Relaxed structures from a DFT study of interstitial H in amorphous In-W oxide (In:W = 14:1)

They can include metastable forms and reference structures, such as a clean host or a free molecule. Learned potentials proposed many of the starting structures, and made any amorphous part.

A periodic cell (HIn56O96W4, charge +1), relaxed in r2SCAN:
157
Lattice="12.7954 0 0 0 12.7954 0 0 0 12.7954" pbc="T T T"
O 1.701 1.575 0.243
O 7.09 2.456 0.18
O 0.223 8.394 0.295
O 5.181 12.722 0.38
O 8.341 12.611 0.495
O 0.338 4.918 0.58
O 9.834 10.007 0.647
O 3.943 9.952 0.699
In 1.48 10.021 0.785
In 1.376 6.724 0.949
O 5.513 7.022 1.132
In 11.143 8.485 1.095
O 4.112 2.759 1.198
In 0.396 0.364 1.337
In 1.856 3.387 1.288
In 5.097 4.765 1.258
O 9.825 6.65 1.443
O 11.093 0.324 1.452
In 6.771 0.848 1.463
O 7.256 5.017 1.513
O 2.89 5.258 1.52
In 11.355 4.127 1.582
O 9.591 2.963 1.707
In 8.047 10.723 1.746
In 7.65 7.034 1.858
O 2.014 11.687 1.913
O 12.761 2.615 1.973
In 4.374 11.548 2.009
O 2.184 8.333 2.084
In 4.303 8.355 2.108
O 11.722 10.505 2.547
O 7.691 8.895 2.743
O 6.453 11.875 2.65
In 8.043 3.653 2.824
O 11.793 8.059 3.061
O 6.611 2.06 3.278
In 4.364 2.342 3.297
O 3.798 0.293 3.37
O 4.968 4.491 3.407
In 10.822 12.598 3.414
O 0.239 0.336 3.526
O 11.439 4.787 3.531
In 10.391 6.608 3.529
O 4.154 9.955 3.47
O 8.981 11.717 3.46
O 2.339 3.119 3.552
In 2.908 5.224 3.644
O 3.833 7.153 3.933
In 12.5 2.344 3.989
O 1.16 6.368 3.953
O 8.381 6.497 4.117
In 1.977 12.119 4.116
In 2.004 8.253 4.229
W 11.891 9.792 4.186
O 0.979 10.081 4.264
H 4.904 12.609 4.286
O 10.671 1.535 4.582
In 7.53 12.317 4.743
O 8.497 3.617 4.842
O 10.132 8.973 4.836
In 8.014 8.614 4.856
O 11.423 11.255 5.063
O 5.458 12.304 5.087
O 6.063 8.073 5.199
In 5.201 10.001 5.231
In 12.659 5.548 5.293
In 5.159 6.219 5.334
O 4.575 2.222 5.54
In 6.63 2.782 5.459
O 0.309 3.483 5.535
O 10.77 6.388 5.661
O 12.357 8.457 5.712
O 2.066 0.819 5.785
In 2.427 2.944 5.779
O 3.184 4.916 5.757
O 7.249 10.476 5.798
O 3.189 11.213 5.825
In 8.867 5.34 6
O 7.894 1.176 6.162
O 6.325 4.714 6.159
O 2.222 8.592 6.405
In 4.169 0.367 6.53
In 9.98 1.986 6.451
W 10.766 8.255 6.661
O 8.906 7.792 6.758
O 10.386 3.984 7.062
O 0.577 5.551 7.289
O 4.651 9.904 7.313
W 2.645 10.083 7.284
O 4.647 6.575 7.383
O 10.705 9.847 7.431
O 11.908 1.457 7.508
In 2.639 5.689 7.643
In 1.056 0.591 7.669
In 12.459 3.663 7.69
O 1.283 11.219 7.651
O 1.636 2.853 7.768
O 5.804 12.719 7.867
O 8.136 5.355 7.962
In 6.711 10.755 7.993
O 11.208 7.313 8.193
In 5.88 4.879 8.262
O 3.243 0.724 8.379
O 8.439 11.848 8.381
In 7.568 1.034 8.471
O 9.436 1.937 8.608
O 6.826 8.854 8.691
In 8.168 7.286 8.836
In 4.859 8.082 8.83
O 6.587 3.006 8.87
O 3.797 4.348 8.976
O 2.912 9.542 9.004
In 9.429 4.072 9.128
In 10.093 10.867 9.17
O 2.746 6.876 9.332
In 11.359 1.249 9.634
In 2.618 2.517 9.576
O 11.608 3.461 9.663
O 6.298 6.43 9.715
In 4.774 0.203 9.769
O 0.878 1.02 9.801
O 9.573 8.741 9.772
O 11.761 11.943 9.767
O 9.74 6.097 10.007
O 12.496 8.835 10.024
W 11.287 7.516 10.126
O 5.678 11.141 10.234
O 6.825 0.857 10.492
O 12.462 6.217 10.486
In 1.76 8.239 10.533
O 4.34 2.098 10.813
In 3.253 5.355 10.827
In 0.976 11.915 10.773
O 4.61 8.391 10.904
In 6.351 2.989 11.025
O 1.801 3.84 11.029
O 8.375 3.909 11.055
O 9.233 11.169 11.071
O 3.18 12.335 11.14
In 12.596 4.304 11.338
O 10.458 1.157 11.527
O 1.953 10.062 11.474
In 4.155 10.361 11.471
In 7.246 11.897 11.558
In 5.854 6.982 11.748
In 8.764 9.161 11.767
O 5.111 4.922 11.884
O 10.592 7.721 11.863
O 2.397 6.865 11.97
In 9.265 5.716 12.082
O 7.855 7.247 12.33
O 10.719 4.229 12.365
In 9.193 2.439 12.501
In 3.64 1.157 12.567
O 12.768 11.674 12.602
In 10.532 12.05 12.563
O 7.08 10.077 12.658

A periodic cell (HIn56O96W4, charge +1), relaxed in HSE06:
157
Lattice="12.7954 0 0 0 12.7954 0 0 0 12.7954" pbc="T T T"
O 7.122 2.434 0.151
O 1.7 1.581 0.29
O 0.221 8.399 0.348
O 5.145 12.758 0.413
O 8.328 12.584 0.488
O 0.349 4.897 0.576
O 9.843 10.008 0.646
O 3.933 9.958 0.699
In 1.513 9.999 0.781
In 1.377 6.713 0.935
O 5.512 7.046 1.131
In 11.137 8.491 1.107
O 4.094 2.779 1.194
In 0.402 0.339 1.342
In 1.849 3.384 1.335
In 5.067 4.788 1.265
In 6.774 0.839 1.44
O 11.108 0.317 1.462
O 7.217 5.033 1.544
O 2.868 5.263 1.549
O 9.811 6.69 1.455
In 11.366 4.127 1.596
O 9.585 2.997 1.69
In 8.048 10.718 1.745
In 7.652 7.041 1.839
O 1.998 11.662 1.914
O 12.757 2.628 2.018
In 4.378 11.553 2.008
O 2.201 8.307 2.083
In 4.302 8.353 2.115
O 11.675 10.519 2.582
O 6.457 11.876 2.633
O 7.711 8.888 2.74
In 8.02 3.645 2.796
O 11.774 8.084 3.077
O 6.604 2.058 3.244
In 4.36 2.337 3.281
O 3.788 0.289 3.363
O 4.947 4.474 3.395
O 4.2 9.956 3.446
In 10.816 12.59 3.415
O 0.25 0.32 3.526
O 11.424 4.832 3.52
In 10.387 6.634 3.532
O 8.968 11.748 3.453
O 2.351 3.122 3.565
In 2.919 5.226 3.669
In 12.509 2.299 4.013
O 1.166 6.353 3.991
O 3.828 7.158 3.961
In 1.982 12.115 4.114
O 8.404 6.52 4.151
In 1.979 8.235 4.219
W 11.881 9.805 4.202
O 0.967 10.065 4.243
H 4.897 12.607 4.284
O 10.681 1.511 4.604
In 7.515 12.332 4.724
O 8.441 3.657 4.81
In 8.019 8.608 4.851
O 10.13 8.997 4.862
O 11.435 11.262 5.08
O 5.452 12.305 5.077
O 6.071 8.081 5.206
In 5.212 10 5.211
In 12.647 5.524 5.294
In 6.613 2.804 5.444
In 5.145 6.25 5.38
O 4.58 2.205 5.524
O 0.304 3.466 5.527
O 10.782 6.402 5.673
O 12.343 8.481 5.724
O 2.069 0.82 5.796
In 2.43 2.939 5.778
O 3.174 4.906 5.776
O 7.248 10.488 5.771
O 3.182 11.219 5.806
In 8.909 5.329 5.984
O 7.884 1.193 6.145
O 6.25 4.7 6.186
O 2.22 8.629 6.379
In 4.178 0.367 6.529
In 9.993 1.951 6.471
W 10.764 8.273 6.67
O 8.917 7.827 6.768
O 10.387 3.952 7.047
O 0.575 5.513 7.28
O 4.657 9.935 7.28
W 2.673 10.087 7.269
O 4.62 6.595 7.408
O 11.919 1.449 7.522
O 10.717 9.847 7.454
In 1.074 0.595 7.678
In 12.462 3.643 7.692
In 2.629 5.67 7.654
O 1.345 11.229 7.688
O 1.641 2.845 7.764
O 8.152 5.36 7.923
In 6.736 10.75 7.944
O 5.81 12.7 7.872
O 11.204 7.324 8.194
In 5.875 4.875 8.276
O 3.277 0.744 8.377
O 8.439 11.839 8.386
In 7.564 1.024 8.462
O 9.429 1.927 8.599
O 6.823 8.861 8.661
In 8.166 7.289 8.815
In 4.874 8.089 8.837
O 6.609 3.016 8.892
O 3.806 4.35 8.98
O 2.95 9.491 8.969
In 9.418 4.068 9.107
In 10.098 10.876 9.176
O 2.702 6.837 9.342
In 11.367 1.249 9.641
In 2.641 2.522 9.561
O 11.604 3.45 9.661
O 6.316 6.435 9.699
In 4.772 0.185 9.777
O 0.894 1.01 9.795
O 9.573 8.738 9.782
O 11.76 11.955 9.754
O 9.723 6.103 9.982
O 12.504 8.797 10.034
W 11.276 7.512 10.117
O 5.662 11.143 10.275
O 6.828 0.829 10.475
O 12.406 6.195 10.482
In 1.772 8.239 10.511
O 4.351 2.087 10.813
In 3.234 5.352 10.83
In 0.978 11.927 10.782
O 4.619 8.38 10.902
In 6.378 2.943 11.017
O 1.788 3.838 10.985
O 8.398 3.911 11.044
O 9.255 11.165 11.076
O 3.173 12.337 11.149
In 12.596 4.299 11.335
O 10.457 1.166 11.53
O 1.952 10.054 11.461
In 4.147 10.352 11.478
In 7.27 11.874 11.539
In 5.858 6.974 11.741
In 8.786 9.155 11.776
O 5.079 4.959 11.896
O 10.591 7.714 11.857
In 9.283 5.731 12.049
O 2.365 6.864 11.955
O 7.856 7.231 12.318
O 10.729 4.259 12.38
In 9.219 2.474 12.489
In 3.623 1.176 12.563
O 12.761 11.693 12.587
In 10.529 12.065 12.572
O 7.111 10.069 12.65

A periodic cell (HIn56O96W4, charge +1), relaxed in r2SCAN:
157
Lattice="12.7954 0 0 0 12.7954 0 0 0 12.7954" pbc="T T T"
O 1.608 1.59 0.231
O 0.283 8.258 0.259
O 5.088 12.649 0.299
O 8.314 0.054 0.439
O 6.926 2.573 0.386
O 9.913 10.149 0.642
O 0.382 4.736 0.713
In 1.587 9.875 0.678
O 3.965 9.881 0.662
In 1.379 6.566 1.087
In 11.209 8.6 1.103
O 11.165 0.348 1.152
O 4.057 2.621 1.204
In 5.098 4.575 1.172
O 5.595 6.876 1.213
In 0.451 0.215 1.254
O 7.672 5.076 1.267
In 6.605 0.781 1.429
O 9.855 6.875 1.429
In 1.873 3.258 1.489
O 2.99 5.147 1.626
In 11.407 3.871 1.783
In 8.134 10.79 1.766
O 2.008 11.527 1.803
O 9.493 2.634 1.91
In 7.706 7.093 1.913
In 4.345 8.287 2.034
In 4.311 11.497 2.006
O 2.246 8.22 2.064
O 0.042 2.481 2.339
O 6.374 11.745 2.552
In 7.748 3.613 2.733
In 10.128 0.777 2.818
O 7.733 8.98 2.776
O 11.679 10.712 2.754
H 12.054 11.639 2.957
O 3.536 0.314 3.14
O 11.814 8.222 3.067
O 5.506 4.157 3.197
In 4.446 2.156 3.327
O 6.712 1.727 3.402
O 8.919 12.046 3.367
O 0.171 12.787 3.365
O 11.414 4.984 3.465
In 10.389 6.762 3.495
O 3.982 9.854 3.505
O 2.561 3.164 3.644
In 3.02 5.228 3.72
O 4.001 7.075 3.915
O 1.277 6.403 3.966
O 8.377 6.611 4.111
In 1.973 12.007 4.052
In 2.171 8.3 4.218
O 1.003 10.005 4.284
In 12.783 1.825 4.357
W 11.903 9.839 4.416
O 10.735 1.559 4.619
In 7.381 12.527 4.647
O 8.396 3.716 4.728
In 8.056 8.701 4.889
O 10.179 9.029 4.928
O 5.385 12.268 5.012
In 5.305 10.165 5.064
In 12.661 5.522 5.174
O 6.084 8.234 5.287
O 11.657 11.252 5.359
In 6.612 2.896 5.495
O 0.33 3.512 5.494
In 5.202 6.419 5.527
O 1.642 0.995 5.583
O 4.577 2.235 5.568
O 10.776 6.403 5.641
O 7.37 10.596 5.715
In 2.479 3.002 5.841
O 3.302 4.965 5.812
O 12.376 8.442 5.845
O 2.856 11.494 5.947
In 8.887 5.34 5.995
O 7.868 1.3 6.218
O 6.347 4.836 6.24
O 2.361 8.73 6.433
In 4.314 0.32 6.491
In 9.966 1.97 6.478
O 8.882 7.783 6.743
W 10.778 8.142 6.754
O 10.367 3.977 7.037
O 4.671 10.313 7.109
O 0.569 5.596 7.214
W 2.769 10.2 7.357
O 11.91 1.458 7.48
O 4.587 6.629 7.507
O 10.712 9.728 7.546
In 1.089 0.569 7.609
In 12.445 3.709 7.648
In 2.589 5.731 7.7
O 1.623 2.908 7.775
In 6.732 10.799 7.864
O 5.854 12.789 7.93
O 8.238 5.392 8.044
O 3.253 0.779 8.239
O 1.413 11.239 8.156
In 5.854 4.876 8.337
O 11.053 7.131 8.262
O 8.439 11.871 8.36
In 7.586 1.074 8.526
O 6.673 8.878 8.538
O 9.455 1.954 8.631
In 8.052 7.356 8.76
O 6.591 3.036 8.929
O 3.782 4.367 8.999
In 4.8 8.04 9.009
O 3.263 9.58 9
In 9.448 4.055 9.221
In 10.024 10.823 9.155
O 2.651 6.888 9.441
In 11.404 1.262 9.603
In 2.552 2.497 9.578
In 4.732 0.181 9.749
O 0.856 0.958 9.737
O 11.624 3.494 9.672
O 6.317 6.423 9.745
O 9.424 8.615 9.78
O 12.386 8.717 9.913
O 11.642 11.892 9.918
W 11.146 7.427 10.23
O 9.898 5.91 10.339
O 5.67 11.145 10.257
In 0.999 11.715 10.528
O 6.818 0.885 10.554
O 12.527 6.289 10.735
O 4.272 2.044 10.801
In 1.436 7.954 10.767
In 3.215 5.301 10.863
O 1.718 3.838 10.975
O 9.155 11.11 11.037
In 6.316 2.953 11.078
O 4.72 8.317 11.062
O 3.113 12.256 11.056
O 8.371 3.75 11.157
O 10.394 1.127 11.408
In 12.521 4.292 11.442
O 1.964 9.874 11.351
In 4.115 10.285 11.392
In 7.209 11.891 11.571
In 5.926 6.88 11.821
In 8.745 9.151 11.833
O 5.136 4.834 11.863
O 10.61 7.977 11.885
O 2.469 6.743 12.134
O 7.897 7.246 12.33
In 10.721 11.973 12.254
In 9.118 5.487 12.376
In 3.521 1.074 12.533
O 0.067 11.549 12.473
In 9.101 2.202 12.576
O 10.685 4.052 12.617
O 7.13 10.136 12.75

A periodic cell (HIn56O96W4, charge +1), relaxed in HSE06:
157
Lattice="12.7954 0 0 0 12.7954 0 0 0 12.7954" pbc="T T T"
O 1.596 1.575 0.278
O 0.28 8.275 0.307
O 8.311 0.024 0.407
O 6.96 2.535 0.361
O 5.031 12.686 0.357
O 9.92 10.151 0.647
O 0.383 4.735 0.701
In 1.625 9.842 0.691
O 3.973 9.864 0.68
In 1.371 6.567 1.039
In 11.206 8.611 1.116
O 11.174 0.343 1.175
O 4.003 2.66 1.191
In 4.993 4.622 1.176
O 5.602 6.873 1.215
In 0.453 0.175 1.256
O 7.756 5.084 1.256
In 6.62 0.745 1.407
O 9.878 6.912 1.439
In 1.842 3.255 1.514
O 2.935 5.169 1.673
In 11.398 3.896 1.79
In 8.126 10.772 1.752
O 2 11.496 1.809
O 9.491 2.627 1.901
In 7.737 7.08 1.899
In 4.299 11.494 2.018
O 2.263 8.179 2.068
In 4.353 8.266 2.055
O 0.023 2.528 2.375
O 6.366 11.713 2.529
In 7.714 3.593 2.68
In 10.125 0.793 2.82
O 7.748 8.962 2.758
O 11.647 10.757 2.811
H 12.041 11.667 3.003
O 5.55 4.119 3.119
O 11.786 8.274 3.091
O 3.535 0.307 3.154
In 4.442 2.158 3.296
O 8.886 12.083 3.327
O 0.195 0.017 3.364
O 6.694 1.698 3.366
O 11.422 5.014 3.463
In 10.406 6.784 3.497
O 3.997 9.828 3.503
O 2.579 3.18 3.651
In 2.927 5.254 3.766
O 3.984 7.05 3.938
O 1.244 6.446 4.065
O 8.411 6.625 4.118
In 1.969 12.027 4.07
In 2.163 8.322 4.213
O 0.991 10.015 4.285
In 12.768 1.832 4.366
W 11.896 9.863 4.447
O 10.73 1.538 4.632
In 7.367 12.534 4.617
O 8.342 3.75 4.684
In 8.059 8.69 4.869
O 10.173 9.066 4.962
O 5.4 12.248 5.023
In 5.31 10.154 5.057
In 12.632 5.514 5.218
O 6.088 8.225 5.259
O 11.677 11.259 5.403
O 4.586 2.217 5.544
In 6.607 2.905 5.473
O 0.334 3.512 5.494
In 5.19 6.427 5.546
O 1.619 1 5.594
O 10.771 6.422 5.653
O 7.376 10.59 5.686
In 2.482 2.982 5.837
O 3.28 4.945 5.829
O 12.352 8.469 5.871
O 2.877 11.512 5.941
In 8.921 5.318 5.971
O 7.863 1.315 6.203
O 6.291 4.817 6.256
O 2.357 8.77 6.412
In 4.344 0.318 6.495
In 9.974 1.943 6.494
O 8.88 7.818 6.742
W 10.761 8.165 6.766
O 10.38 3.948 7.01
O 4.677 10.313 7.092
O 0.564 5.559 7.242
W 2.783 10.213 7.344
O 11.915 1.453 7.5
O 4.568 6.639 7.51
In 1.103 0.571 7.62
O 10.704 9.73 7.577
In 12.454 3.677 7.653
In 2.582 5.717 7.702
O 1.635 2.886 7.77
In 6.764 10.793 7.804
O 5.864 12.764 7.942
O 8.271 5.397 8.01
O 1.445 11.251 8.137
O 3.282 0.781 8.237
In 5.839 4.867 8.341
O 11.036 7.146 8.262
O 8.435 11.869 8.375
In 7.577 1.077 8.522
O 6.676 8.892 8.523
O 9.444 1.955 8.624
In 8.048 7.358 8.731
O 6.586 3.045 8.955
O 3.779 4.369 9
In 4.817 8.05 8.999
O 3.266 9.561 8.967
In 10.048 10.863 9.149
In 9.451 4.055 9.207
O 2.642 6.871 9.432
In 11.415 1.265 9.616
In 2.567 2.497 9.57
O 0.878 0.963 9.736
O 11.623 3.48 9.671
O 6.329 6.422 9.721
In 4.73 0.164 9.76
O 9.414 8.572 9.792
O 12.396 8.681 9.906
O 11.67 11.917 9.874
W 11.142 7.419 10.227
O 9.925 5.887 10.343
O 5.65 11.154 10.314
O 6.821 0.867 10.541
In 1.008 11.741 10.552
O 12.514 6.285 10.739
In 1.45 7.967 10.723
O 4.275 2.031 10.802
In 3.2 5.301 10.849
O 1.714 3.836 10.955
O 4.736 8.31 11.048
O 9.201 11.088 11.031
In 6.333 2.925 11.086
O 8.386 3.737 11.145
O 3.107 12.255 11.07
O 10.398 1.115 11.414
In 12.519 4.299 11.432
O 1.969 9.867 11.363
In 4.118 10.273 11.418
In 7.258 11.87 11.528
In 5.939 6.877 11.808
In 8.771 9.134 11.831
O 5.112 4.86 11.876
O 10.632 7.986 11.875
O 2.448 6.748 12.101
O 7.904 7.231 12.318
In 10.714 11.979 12.285
In 9.118 5.467 12.357
In 3.499 1.094 12.533
O 0.048 11.567 12.455
In 9.116 2.202 12.571
O 10.696 4.057 12.626
O 7.168 10.132 12.719

A periodic cell (HIn56O96W4, charge -1), relaxed in r2SCAN:
157
Lattice="12.7954 0 0 0 12.7954 0 0 0 12.7954" pbc="T T T"
O 8.239 0.273 0.191
O 1.504 1.613 0.175
O 0.243 8.297 0.306
O 5.005 12.718 0.295
O 6.529 2.748 0.521
In 1.547 9.915 0.68
O 3.924 9.944 0.665
O 9.812 10.093 0.666
O 0.373 4.777 0.759
In 1.374 6.598 1.147
O 3.891 2.614 1.23
In 5.112 4.489 1.166
O 5.587 6.972 1.227
In 11.176 8.586 1.168
In 0.376 0.264 1.264
O 11.058 0.29 1.319
O 7.602 5.068 1.333
In 6.591 0.83 1.361
In 1.846 3.301 1.479
O 9.807 6.882 1.468
O 2.984 5.192 1.615
In 8.018 10.726 1.729
O 9.473 2.823 1.833
In 11.374 3.829 1.818
O 1.943 11.585 1.798
In 7.643 7.071 1.952
In 4.337 8.356 2.046
In 4.263 11.574 1.984
O 2.23 8.289 2.08
O 0.055 2.464 2.298
O 6.352 11.798 2.479
O 11.589 10.442 2.601
In 7.787 3.572 2.806
O 7.565 8.974 2.77
O 11.893 8.017 3.11
O 3.502 0.332 3.178
O 5.298 4.237 3.246
O 6.669 1.762 3.324
In 4.42 2.18 3.337
O 8.885 11.89 3.286
In 10.784 12.586 3.329
O 0.153 0.035 3.42
O 11.432 4.949 3.497
In 10.328 6.678 3.53
O 3.959 9.938 3.485
O 2.491 3.184 3.669
In 3.171 5.212 3.694
O 4.004 7.154 3.924
O 1.355 6.377 3.952
O 8.31 6.598 4.09
In 1.946 12.02 4.055
In 2.16 8.299 4.226
W 11.876 9.729 4.244
In 0.028 1.939 4.333
O 0.949 10.014 4.276
O 10.807 1.459 4.612
In 7.429 12.597 4.55
O 8.349 3.686 4.823
O 10.142 8.857 4.825
In 8.03 8.71 4.87
In 5.313 10.251 5.011
O 5.437 12.333 4.973
O 11.355 11.189 5.083
In 12.694 5.58 5.152
O 6.063 8.334 5.306
O 4.551 2.272 5.521
O 0.32 3.572 5.525
O 1.648 1.036 5.588
In 5.176 6.533 5.563
O 10.742 6.333 5.67
O 7.407 10.636 5.672
In 6.6 2.936 5.754
In 2.489 3.054 5.849
O 3.329 5.004 5.824
O 12.331 8.409 5.828
O 2.903 11.515 5.9
O 8.03 1.157 6.108
In 8.771 5.359 6.076
O 6.452 5.081 6.224
In 4.33 0.371 6.446
In 10.003 1.986 6.428
O 2.324 8.752 6.407
O 8.821 7.67 6.723
W 10.741 8.085 6.715
O 10.341 3.974 7.073
O 4.672 10.273 7.059
O 0.564 5.654 7.211
W 2.784 10.217 7.321
O 10.55 9.7 7.444
O 11.93 1.501 7.473
O 4.529 6.701 7.52
In 1.11 0.621 7.607
In 12.434 3.759 7.644
In 2.585 5.775 7.707
O 6.461 2.808 7.813
O 1.618 2.967 7.777
In 6.761 10.783 7.771
O 5.832 12.701 7.871
O 1.44 11.283 8.079
O 3.276 0.847 8.201
O 8.227 5.328 8.191
In 7.58 1.059 8.345
In 5.871 4.819 8.344
O 11.019 7.146 8.267
O 6.684 8.913 8.545
O 8.398 11.837 8.502
O 9.455 1.93 8.669
In 8.01 7.342 8.777
O 3.764 4.417 8.996
In 4.799 8.084 9.026
O 3.252 9.621 8.976
In 10.077 10.802 9.135
In 9.515 4.016 9.284
O 2.61 6.931 9.46
In 11.437 1.251 9.576
In 2.567 2.563 9.566
In 4.726 0.227 9.7
O 0.892 0.999 9.726
O 11.657 3.508 9.681
O 6.249 6.51 9.736
O 11.737 11.891 9.685
O 9.396 8.605 9.788
H 6.404 4.03 9.939
O 12.332 8.738 9.913
W 11.111 7.421 10.254
O 5.657 11.215 10.268
O 6.778 1.001 10.387
O 9.895 5.897 10.399
In 0.979 11.75 10.514
O 12.521 6.311 10.723
O 4.244 2.059 10.797
In 1.39 8 10.775
In 3.197 5.376 10.885
O 1.737 3.879 10.992
O 9.272 11.108 11.049
O 3.085 12.281 11.011
O 4.698 8.394 11.078
In 6.32 2.928 11.258
O 8.492 3.593 11.289
O 1.933 9.918 11.35
In 4.11 10.36 11.408
In 7.309 11.967 11.371
O 10.682 1.075 11.489
In 12.559 4.323 11.469
In 5.885 6.935 11.848
In 8.717 9.137 11.819
O 5.018 4.983 11.941
O 10.606 7.988 11.906
O 2.393 6.806 12.151
O 7.889 7.22 12.324
In 9.086 5.417 12.449
In 10.701 11.929 12.401
In 3.427 1.108 12.505
O 0.023 11.569 12.461
O 10.771 4.096 12.604
O 7.122 10.239 12.636
In 9.383 2.144 12.65

A periodic cell (HIn56O96W4, charge -1), relaxed in HSE06:
157
Lattice="12.7954 0 0 0 12.7954 0 0 0 12.7954" pbc="T T T"
O 8.225 0.324 0.136
O 1.498 1.595 0.208
O 4.975 12.742 0.305
O 0.227 8.318 0.393
O 6.461 2.761 0.457
O 0.372 4.759 0.749
In 1.584 9.879 0.701
O 3.909 9.943 0.663
O 9.828 10.112 0.663
In 5.053 4.432 1.115
In 1.37 6.588 1.114
O 3.848 2.606 1.226
O 5.631 7.056 1.233
In 11.168 8.61 1.221
In 0.379 0.238 1.272
O 11.069 0.28 1.332
In 6.589 0.843 1.317
O 7.648 5.073 1.329
In 1.824 3.291 1.507
O 9.805 6.94 1.504
O 2.95 5.184 1.624
In 8.031 10.718 1.745
O 9.459 2.831 1.816
In 11.362 3.829 1.825
O 1.932 11.559 1.805
In 7.662 7.071 1.955
In 4.283 11.579 1.976
O 2.257 8.248 2.087
In 4.348 8.361 2.077
O 0.041 2.483 2.335
O 6.373 11.814 2.432
O 11.505 10.445 2.684
In 7.769 3.578 2.796
O 7.64 8.97 2.779
O 3.515 0.323 3.171
O 5.287 4.227 3.181
O 11.884 8.036 3.165
O 6.664 1.765 3.254
In 4.429 2.172 3.333
O 8.883 11.925 3.278
In 10.793 12.567 3.334
O 0.163 0.026 3.42
O 4.03 9.955 3.444
O 11.406 4.957 3.492
In 10.331 6.691 3.545
O 2.519 3.181 3.676
In 3.182 5.207 3.695
O 1.343 6.333 3.983
O 3.98 7.15 3.954
In 1.957 12.011 4.037
O 8.326 6.603 4.111
In 2.104 8.248 4.215
In 0.021 1.91 4.348
W 11.868 9.734 4.306
O 0.94 9.989 4.262
In 7.437 12.631 4.527
O 10.814 1.417 4.642
O 8.269 3.727 4.818
In 8.039 8.704 4.873
O 10.142 8.876 4.887
In 5.321 10.263 5.004
O 5.474 12.339 4.967
In 12.673 5.539 5.155
O 11.399 11.19 5.153
O 6.069 8.341 5.267
O 4.581 2.262 5.522
O 0.314 3.543 5.523
O 1.653 1.032 5.589
In 5.159 6.57 5.595
O 7.417 10.637 5.646
O 10.747 6.336 5.684
In 2.492 3.044 5.838
In 6.589 2.969 5.818
O 3.329 4.983 5.826
O 2.963 11.5 5.833
O 12.32 8.423 5.878
O 8.03 1.182 6.101
In 8.773 5.365 6.079
O 6.408 5.106 6.279
In 4.351 0.354 6.433
O 2.327 8.766 6.354
In 10.024 1.956 6.454
O 8.823 7.66 6.736
W 10.736 8.077 6.747
O 4.681 10.276 7.045
O 10.351 3.946 7.06
O 0.568 5.61 7.199
W 2.788 10.214 7.269
O 11.948 1.493 7.489
O 4.466 6.773 7.511
O 10.535 9.672 7.489
In 1.127 0.619 7.603
In 12.448 3.734 7.644
In 2.581 5.776 7.692
In 6.801 10.783 7.714
O 1.634 2.943 7.767
O 6.5 2.828 7.873
O 1.444 11.279 7.947
O 5.849 12.684 7.868
O 3.297 0.826 8.182
O 8.25 5.326 8.191
In 7.595 1.04 8.333
O 11.008 7.136 8.286
In 5.876 4.824 8.383
O 6.709 8.934 8.524
O 8.418 11.827 8.485
O 9.467 1.913 8.662
In 8.019 7.344 8.78
O 3.223 9.604 8.918
O 3.77 4.435 8.985
In 4.829 8.131 8.999
In 10.096 10.818 9.143
In 9.536 4.008 9.262
O 2.555 6.906 9.445
In 2.591 2.574 9.547
In 11.457 1.247 9.58
In 4.717 0.2 9.687
O 0.913 0.989 9.716
O 11.662 3.497 9.678
O 6.25 6.539 9.709
O 11.761 11.895 9.671
O 9.392 8.577 9.82
O 12.318 8.707 9.918
H 6.299 4.153 10.087
W 11.101 7.401 10.284
O 5.635 11.227 10.319
O 6.787 0.965 10.355
O 9.889 5.884 10.405
In 0.968 11.79 10.576
O 12.49 6.29 10.736
In 1.391 8.032 10.714
O 4.242 2.029 10.771
In 3.159 5.402 10.869
O 1.731 3.878 10.963
O 4.69 8.411 11.043
O 9.29 11.106 11.046
O 3.069 12.277 11.015
In 6.372 2.855 11.199
O 8.516 3.557 11.259
O 1.911 9.925 11.357
In 4.087 10.363 11.422
In 7.325 11.946 11.362
O 10.712 1.071 11.492
In 12.558 4.316 11.47
In 8.745 9.127 11.837
In 5.876 6.977 11.854
O 10.624 7.978 11.925
O 4.935 5.1 11.967
O 2.326 6.833 12.112
O 7.891 7.206 12.297
In 9.058 5.391 12.426
In 10.697 11.936 12.415
In 3.414 1.122 12.491
O 0.004 11.585 12.469
In 9.418 2.148 12.64
O 10.767 4.109 12.614
O 7.167 10.242 12.64
